DFT results

Calculations on glassy In0.58Sn0.42Ox with r2SCAN+rVV10 (remark: a learned potential made the glass) yield a mean Born charge (In) of 3.32 e, a mean Born charge (O) of -2.12 e and a mean Born charge (Sn) of 4.03 e.